aqueous-phase reaction of HF with SiF$_{3}$-SiH$_{2}$OH (Si cluster model) that breaks the Si-Si bond, with 3 extra explicit water molecules and 1 M etchant, via an associative route / r²SCAN-D4/SMD//B3LYP-D4 (remark: this method missed its lab check; the change with temperature is unreliable) / common logarithm of the transition-state theory (TST) rate per bond per second in 1 molar etchant at 80 °C -1.8
ScAl (Pm-3m, no. 221), vacancy-mediated migration of Mn, substitutional on the Al site, paired with an Al vacancy, chemical potentials limited by the elemental phases or spontaneous vacancy formation, competing compounds neglected / RPBE on r²SCAN geometries (remark: the same calculation in r2SCAN missed its lab check; the whole cell distorts, so it may depend on the cell's size; an upper bound; diffusion in real samples may be far faster) / Sc-rich activation energy for diffusion via equilibrium vacancies 2.82 eV / Al-rich activation energy for diffusion via equilibrium vacancies 3.69 eV
amorphous In-Ga-Zn oxide (In:Ga:Zn = 2:1:1), O atom (of a hydroxyl; neighbours In at 2.10 Å (which has 5 O), In at 2.17 Å (5 O), In at 2.27 Å (6 O); H at 0.997 Å; 1.0 Å from the defect) at interstitial H (charge +1; as a hydroxyl; nearest metals In at 2.4 Å, In at 2.5 Å, Ga at 2.6 Å, In at 2.8 Å and In at 3.0 Å), 1 eV broadening, energy scale calibrated to ZnO's measured peak / r²SCAN with a full core hole (remark: not checked against measurements; a learned potential made the glass) / O K-edge XAS peak cross-section (1st of 2 peaks) 1.15 Mb / σ$_{peak}$ (O K-edge, 2nd of 2 peaks) 1.15 Mb
niobium disilicide (P6$_{2}$22, no. 180), O$_{i}$-v$_{Nb}$ associate / RPBE (remark: not checked against measurements) / formation energy relative to the most stable O site in the extreme Nb-rich limit, where a native defect has zero formation energy 3.33 eV / formation energy relative to the most stable O site in the extreme Si-rich limit, where a native defect has zero formation energy 0.00 eV / formation energy relative to the most stable O site, at the midpoint of the chemical potential range 0.75 eV
reduced-density amorphous InGaZnO$_{4}$ (ρ = 4.75 g cm⁻³), O atom (of a hydroxyl; neighbours Zn at 1.98 Å (which has 4 O), Zn at 2.10 Å (3 O), In at 2.44 Å (5 O); H at 0.976 Å; 0.98 Å from the defect) at two interstitial H from a split H2 (charge 0; as one H on metal and a hydroxyl; the metals nearest to either H are In at 1.7 Å, Zn at 2.4 Å, Zn at 2.4 Å, In at 2.8 Å and Zn at 3.4 Å) / LAK ΔSCF on r²SCAN geometries (remark: a learned potential made the glass; the structure isn't a minimum in HSE06) / O 1s core-level shift (CLS) from the mean O binding energy in the pristine film 1.84 eV
elemental ruthenium (P6$_{3}$/mmc, no. 194), Mo-F complex (substitutional Mo and off-center substitutional F on two Ru sites), 96-site supercell, pair separation 3.20 Å, lattice-site separation 2.65 Å, no common host neighbors, F coordinated by 3 Ru / r2SCAN / closest F-Ru contact 2.15 angstrom / distance of the fluorine atom from its nominal lattice position 0.73 angstrom
amorphous In-Ga-O with In:Ga = 1:2, O atom (bonded to 2 In and 2 Ga; 2.63 Å from the defect) at an O vacancy holding two H (charge +2; as one H on metal and a hydroxyl; the missing O was bonded to 3 Ga; nearest metals Ga at 1.8 Å, Ga at 2.3 Å, Ga at 2.7 Å, Ga at 3.0 Å and Ga at 3.0 Å) / r2SCAN (remark: such values missed their lab check; a learned potential made the glass) / NQCC C_Q for ¹⁷O -0.99 MHz / EFG asymmetry parameter η 0.70
zircon (ZrSiO$_{4}$), F$_{O}$-La$_{Zr}$ associate, charge +1, spin 1/2, about C1 symmetry, nucleus: O with 1 Si at 1.65 Å and 1 Zr at 2.11 Å, with the most spin / HSE06 (remark: the defect's images may have set the spin's place) / local p-channel spin population (PAW-sphere projection) 0.471 electrons
reaction Mo((CH3)3CN)2(N(CH3)2)2* → Mo((CH3)3CN)2(CH3NCH2)(N(CH3)2)* + H* on Si-terminated tetragonal MoSi2(112) precovered with 2.4 N(CH3)2 per nm², simulation cell of 1.65 nm² in the surface plane / harmonic transition-state theory on RPBE//rev-vdW-DF2 (remark: may be too fast, as any rise to the separated fragments isn't counted) / log10(s$_{r}$) at 300 °C, with s$_{r}$ the reactive sticking coefficient without blocking by the layer -52.6
nickel monosilicide (Pnma, no. 62), MnP-type, b < a < c, uniaxial strain perpendicular to (010), transverse lattice vectors fixed / PBEsol (remark: not well converged with the k-mesh, so an early peak may not be real; past the first instability in r2SCAN) / σ$_{true}$ at 31.5% tensile strain 36.6 GPa / σ$_{true}$ at 33% tensile strain 36.6 GPa / σ$_{true}$ at 36% tensile strain 36.1 GPa / σ$_{true}$ at 39% tensile strain 34.8 GPa
amorphous In-Ga-Zn oxide (In:Ga:Zn = 5:1:3), nearest metal to an H on metal at an O vacancy holding two H (charge 0) / LAK ΔSCF on r²SCAN geometries (remark: not checked against measurements; a learned potential made the glass; some sites include a lasting rearrangement of the glass) / mean In 3d core-level binding-energy shift over 8 In sites (relative to the In mean in the defect-free film) 0.02 eV / minimum In 3d core-level binding-energy shift over 8 In sites (relative to the In mean in the defect-free film) -0.61 eV / XPS binding-energy shift of In 3d from the indium average in the defect-free film (highest value among 8 sites where the probed atom is In) 0.62 eV / 1-standard-deviation spread of the In 3d XPS chemical shift over the 8 sites at which that atom is indium 0.40 eV / ΔE$_{B}$(In 3d) averaged over the 4 sites with a first coordination shell of 4 O and 1 H, measured from the mean In value in the film without defects 0.08 eV / ΔE$_{B}$(In 3d) averaged over the 3 sites with a first coordination shell of 5 O and 1 H, measured from the mean In value in the film without defects -0.15 eV
amorphous SiO$_{2}$ with an areal OH density of 4.1 groups/nm², reaction O-H* + O-SiI3* → (O)2SiI2* + HI (later ligand exchange; following O-H* + SiI4 → O-SiI3* + HI; the grafted Si is bonded to one O of the surface), 1.45 nm² slab cell / rev-vdW-DF2//r²SCAN+rVV10 (remark: r2SCAN+rVV10 missed its lab check on barriers; one patch of a glass that a learned potential made) / barrier height 1.30 eV / reverse barrier height with respect to the products in their adsorbed state 1.22 eV
Pd at the Mo/TaN coincidence phase boundary, (110) plane of Mo against the Ta-terminated (0001) plane of WC-type TaN, on the highest-compression Mo site, 1 solute per 1.05 nm², 15:14 surface-cell ratio, 0.4° in-plane rotation, TaN under 1.4% and -0.7% strain / r2SCAN (remark: not checked against measurements; an idealized interface, with no sites tried inside the TaN) / E$_{seg}$ vs. substitutional solute in bulk Mo (E$_{seg}$ < 0: segregation favored) 0.18 eV
4H-carborundum (P6$_{3}$mc, no. 186), N$_{C}$-Si$_{C}$ associate, 4H polytype, charge 0, spin 1/2, on the hexagonal site of C and the quasi-cubic site of C, about Cs symmetry, nucleus: Si with 4 Si at 2.15 to 2.19 Å, part of the defect, 2.17 Å from the atom with the most spin / DD-PBE0 on HSE06 geometries (remark: this charge is never the stable one) / atomic spin population (Voronoi partitioning) 0.009 electrons
Hf$_{0.5}$Zr$_{0.5}$O$_{2}$ (polar orthorhombic, No. 29) doped with Ca and Ta on 6.25% and 12.5% of the cation sites respectively, σ = 0, single SQS configuration, Hf$_{13}$Zr$_{13}$Ta$_{4}$Ca$_{2}$O$_{64}$ / r2SCAN (remark: not checked against measurements) / a-axis lattice constant 5.272 angstrom / cell parameter b 5.045 angstrom / c lattice parameter 5.086 angstrom
bare monoclinic HfO2(001), surface Hf atom (bonded to 4 O, and to 2 O of the adsorbate; 0.8 Å below the adsorbate-free surface's top heavy atom) beside intact adsorbed Mo(CO)6, coverage 0.95 per nm² / r²SCAN ΔSCF on r²SCAN+rVV10 geometries (remark: its lab check passed, but had no case like this; the surface is metastable, as it has a lower form; a bond of the surface opens; less sure, as electrons probably drifted into a level that the hole pulls down; less sure for a transition metal in a compound) / ΔE$_{B}$(Hf 4f7/2) relative to the substrate line 0.15 eV / final-state contribution to the Hf 4f7/2 core-level shift relative to the substrate peak 0.01 eV
elementary step Ir(acac)(CO)$_{2}$(ads) → Ir(CO)$_{2}$(ads) + acac(ads) on CH$_{3}$-precovered Ir(111) (6.2 CH$_{3}$/nm²), 1.61 nm² cell, acac: acetylacetonate / harmonic transition-state theory on r²SCAN+rVV10//rev-vdW-DF2 (remark: the same calculation in rev-vdW-DF2 missed its lab check on clean surfaces' barriers; DFT didn't follow the whole path; may be too fast, as any rise to the separated fragments isn't counted) / log10 k$_{fwd}$ (s⁻¹) at 200 °C -6.0 / log10 k$_{fwd}$ (s⁻¹) at 300 °C -2.7 / log10 k$_{fwd}$ (s⁻¹) at 400 °C -0.3 / log10(s$_{r}$) at 300 °C, with s$_{r}$ the reactive sticking coefficient without blocking by the layer -2.2
alpha-Al2O3 (R-3c), Zn on Al's site next to a vacancy of Al, in its lowest form at each charge / r2SCAN (remark: the pair may not be bound; the supercell may bias an open shell's anisotropy; not checked against measurements) / change in formation energy per unit tensile biaxial strain in the (001) plane for charge state -3 with the Fermi level at the valence band maximum -437 meV/% / lowest slope of formation energy vs. tensile strain among defect orientations, uniaxial stress along [100], charge -3, Fermi level at the valence band maximum -173 meV/% / formation energy change per unit tensile strain under [100] uniaxial stress, highest value over orientations, q = -3, E$_{F}$ at the valence band maximum -142 meV/%
zirconium disilicide (Cmcm, no. 63), silicon atoms randomly occupying zirconium lattice sites, Zr-site fraction 18%, overall site fraction 5.9/100 / PBEsol (remark: many defects may have changed form on relaxing; not fully relaxed) / DOS at E$_{F}$ 0.26 states/(eV atom)
the reaction Ti(CH3)2(Cp)* → Ti(CH3)2* + (Cp)* on Si-terminated TiSi(210) (axes b < c < a) / harmonic transition-state theory on r²SCAN+rVV10//rev-vdW-DF2 (remark: the same calculation in rev-vdW-DF2 missed its lab check on barriers; DFT didn't follow the whole path) / log10 k$_{fwd}$ (s⁻¹) at 200 °C 0.3 / log10 k$_{fwd}$ (s⁻¹) at 300 °C 2.8 / log10 k$_{fwd}$ (s⁻¹) at 400 °C 4.5 / log10(k$_{rev}$/s⁻¹) at 300 °C, per site at unit coverages 6.8
AlH(CH$_{3}$)$_{2}$* → Al(CH$_{3}$)$_{2}$* + H* on O-precovered, Al-terminated RuAl(100) (16.7 O/nm²), simulation cell of 1.07 nm² in the surface plane / RPBE//rev-vdW-DF2 (remark: the surface itself rearranges; the layer rearranges into a lower form than its reference; an adsorbed state may be short-lived; the layer has a lower arrangement that the search missed; only an estimate, as no saddle converged) / E$_{a}$ of the reverse step, with the products adsorbed apart as the reference 1.73 eV
amorphous Ga-Zn-O with Ga:Zn = 2:1, Ga atom (with a share of the trapped electrons; neighbours O at 1.87, 1.89 and 1.90 Å; nearest metal Ga at 2.63 Å; 1.45 Å from the defect) at an O vacancy (charge 0; the missing O was bonded to 3 Ga; nearest metals Ga at 1.4 Å, Ga at 1.6 Å, Ga at 2.0 Å, Zn at 3.4 Å and Ga at 3.5 Å) / r²SCAN ΔSCF (remark: not checked against measurements; a learned potential made the glass) / Ga 2p core-level shift (CLS) from the mean Ga binding energy in the pristine film -0.46 eV
bare Pt(111) slab, surface Pt atom (bonded to 9 Pt, and to Cl of the adsorbate; level with the adsorbate-free surface's top heavy atom; one of 6 alike) beside the adsorbed product of the step SiH2Cl* → SiH2* + Cl* (earlier: SiH2Cl2 dissociates at its bond to Cl), surface coverage 0.94 nm⁻² / RPBE ΔSCF on r²SCAN+rVV10 geometries (remark: its lab check passed, but had no case like this; the program warned about the relaxation's electronic state; the product may have lower forms) / Pt 4f7/2 BE (vs. E$_{F}$, one-point calibration to experiment) 70.94 eV / ΔE$_{B}$(Pt 4f7/2) relative to the substrate line -0.12 eV
GaF3(01-12) with one added GaF3 unit, reaction Ga* + 3 F* + 2 HNMe2(g) → GaF(NMe2)2(g) + 2 HF(g) at the added Ga atom (originally bonded to 6 F), 2.01 nm² cell / RPBE//r²SCAN+rVV10 (remark: r2SCAN+rVV10 missed its lab check on which materials etch) / overall reaction energy per removed atom 1.92 eV